{"compound": "Fr3CoCl5", "space_group": "I4/mcm", "method": "r²SCAN+U+rVV10", "nearest neighbours (Co–Cl) [Å]": 2.27, "nearest neighbours (Fr–Cl) [Å]": 3.47}
{"compound": "FeAs4", "space_group": "C2/c", "method": "r²SCAN", "energy above hull [meV/atom]": 17, "cohesive energy [eV/atom]": 3.29, "density [g/cm³]": 6.53}
{"compound": "CsSrBr2Cl", "space_group": "P4/mmm", "method": "HSE06", "calculated band gap [eV]": 5.62}
{"compound": "Ag3InTiSe4", "space_group": "P-43m", "method": "r²SCAN with spin–orbit coupling", "r2SCAN gap with the coupling [eV]": 1.47}
{"compound": "Sr2ZnPtO6", "space_group": "P2_1/c", "method": "r²SCAN", "log moment slope with log volume": 0.05, "hydrostatic bulk modulus [GPa]": 144}
{"compound": "ordered LaGa0.5Al3.5", "space_group": "P-4m2", "method": "r²SCAN", "calculated band gap [eV]": 0.00}
{"compound": "TaMoS4", "space_group": "Pm", "method": "r²SCAN+rVV10", "shear modulus [GPa]": 38.0, "Young's modulus [GPa]": 92.9, "Poisson ratio": 0.22, "density [g/cm³]": 5.99, "hydrostatic bulk modulus [GPa]": 40.7, "universal anisotropy index": 5.6}
{"compound": "Mn4TiS8", "space_group": "R-3m", "method": "r²SCAN", "states at the Fermi level [per eV per atom]": 0.40}
{"compound": "PdPt2Au9", "space_group": "P4/mmm", "method": "r²SCAN", "resistivity times mean free path along worst axis [×10⁻¹⁶ Ω m²]": 10.8}
{"compound": "VMnPd14", "space_group": "P4/mmm", "method": "r²SCAN", "site moments (V) [μB]": -1.65, "site moments (Mn) [μB]": 4.14}
{"compound": "Fe2CoSn3", "space_group": "Cmmm", "method": "r²SCAN", "elastic constant (C44) [GPa]": 35.7, "elastic constant (C55) [GPa]": 42.5, "elastic constant (C66) [GPa]": 50.0}
{"compound": "Ta2NbMn3", "space_group": "P4/mmm", "method": "r²SCAN", "mean Bader basin volume (Ta) [Å³]": 14.6, "mean Bader basin volume (Nb) [Å³]": 14.1, "mean Bader basin volume (Mn) [Å³]": 13.9}
{"compound": "SrLaBr5", "space_group": "P21/m", "method": "r²SCAN+rVV10", "electron mass (along b) [m_e]": 5.4, "electron mass (at 3° from a) [m_e]": 18}
{"compound": "Ni3ZnSi5", "space_group": "C2/c", "method": "r²SCAN", "mean Bader basin volume (Ni) [Å³]": 13.3, "mean Bader basin volume (Zn) [Å³]": 11.7, "mean Bader basin volume (Si) [Å³]": 13.2}
{"compound": "Mg(VO)2(PO4)2·4H2O", "space_group": "I4/m", "method": "r²SCAN+U", "volume [Å³ per atom]": 9.7}
{"compound": "YCuGa6", "space_group": "P4/mmm", "method": "r²SCAN", "volume [Å³ per atom]": 17.8}
{"compound": "Zr2Fe2Rh2GaAl", "space_group": "P-4m2", "method": "r²SCAN", "interband ε2 (3 eV)": 19, "interband ε2 (5 eV)": 12}
{"compound": "CaPt2SnSi", "space_group": "P4/nmm", "method": "r²SCAN", "plasma frequency [eV]": 4.99, "rms Fermi velocity [×10⁵ m/s]": 6.84, "resistivity times mean free path [×10⁻¹⁶ Ω m²]": 13.9, "lowest plasma frequency [eV]": 3.10, "highest plasma frequency [eV]": 5.70, "resistivity times mean free path along best axis [×10⁻¹⁶ Ω m²]": 10.5}
{"compound": "Rh2IrPt", "space_group": "R-3m", "method": "r²SCAN", "absorption of a small sphere in water (400 to 700 nm) [μm²/μm³]": 7.2, "absorption of a small sphere in water (700 to 1350 nm) [μm²/μm³]": 1.4}
{"compound": "Hg6Ge2O7", "space_group": "C2/m", "method": "r²SCAN", "energy of formation [eV per atom]": -0.92}
{"compound": "Ba2Pd3In6", "space_group": "P-62m", "method": "r²SCAN", "field gradient Vzz (Ba) [×10²¹ V/m²]": 0.50, "field gradient's asymmetry (Ba)": 0.00, "quadrupole coupling size (Ba) [MHz]": 2.83, "highest NQR line (Ba) [MHz]": 1.41, "field gradient Vzz (Pd) [×10²¹ V/m²]": 6.78, "field gradient's asymmetry (Pd)": 0.01}
{"compound": "Y3Zr3IrTe2", "space_group": "P-62m", "method": "r²SCAN", "width of hyperbolic range [eV]": 0.00, "mean interband ε2 from 800 to 2500 nm": 34}
{"compound": "CaScPt2Zn", "space_group": "I-4m2", "method": "r²SCAN", "interband ε2 (3 eV)": 10, "interband ε2 (5 eV)": 7.4}
{"compound": "CaLa2Cu2O7", "space_group": "I4/mmm", "method": "r²SCAN", "remark": "With all its spins parallel, the crystal lies 59 meV per spin above this order in r2SCAN, which is far less than in the model. So its spins don't follow the model, and none of these values can be relied on", "Neel temperature [K]": 481, "mean field temperature [K]": 926, "Curie Weiss temperature [K]": -873, "magnon bandwidth [meV]": 569, "fastest magnon speed [km/s]": 210}